First-principles data

At the hybrid DFT (HSE06) level, a neutral P vacancy (site 1 of 2) in TaWMo4P6 (space group P1) (36-atom cell, from the pure elements) (remark: doubtful: it includes the strain energy of another functional's geometry) shows a formation energy of 3.67 eV.
At the hybrid DFT (HSE06) level, the (110) face of tetragonal Ta4ZrC5 (space group I4/mmm, tetragonal) (9.0 Å thick) shows a work function of 3.33 eV. When Ta0.8Zr0.2C (alloy) is measured, the work function is 4.01 eV (polycrystal, 1800 K, effective work function for A = 120 A/cm2/K2, vacuum hot-pressed, thermionic emission).
According to DFT (r2SCAN), the (10-10) face of rhombohedral Ga4Cu2NiSr (space group R-3m, rhombohedral) (5.9 Å thick) has a work function of 4.02 eV.
According to PBE0, orthorhombic Al2InSc3N6 (space group Pmmm, orthorhombic) has a calculated widest gap near the Fermi level of 2.624 eV and a calculated gap between filled and empty levels of 2.624 eV.
At the PET-OMat-S (machine-learned potential) level, a neutral Bi-on-Y antisite (11-fold site) in Y6CuBi2 (space group P31m) (27-atom cell, from the pure elements) shows a formation energy of 0.36 eV.
According to r2SCAN+D3(BJ), In2TeSe (space group P-3m1) has a formation energy of -0.54 eV/atom.
According to WC, the (110) face of orthorhombic MoTa3Si2 (space group Fmm2, orthorhombic) (8.7 Å thick) has a calculated band gap of 0.00 eV.
At the DFT (LDA) level, a neutral Se vacancy in As3Se2 (space group R-3m) (35-atom cell, As-rich) (remark: doubtful: it includes the strain energy of another functional's geometry) shows a formation energy of 0.24 eV.
According to HSEsol, TiNb14Al (space group P4/mmm) has a density of states within about 0.4 eV of the Fermi level of 1.004 states/eV per atom.
At the optB86b-vdW level, a gallium-on-silicon substitution (Ga_Si) (next to 5 Ni, 2 Pd and 2 Pt) in monoclinic Ni5Pd2PtSi4 (space group Pm, monoclinic) (site fraction 1/8) shows a density of states within about 0.4 eV of the Fermi level of 0.292 states/eV per atom.
According to hybrid DFT (HSE06), an arsenic-on-niobium substitution (As_Nb) in monoclinic NbKO3 (space group Pm, monoclinic) (site fraction 1/6) has a calculated widest gap near the Fermi level of 3.344 eV and a calculated gap between filled and empty levels of 3.344 eV.
At the DFT-PBEsol level, a sheet of Bi2Sb2S3Te3 shows a calculated gap between filled and empty levels of 0.126 eV.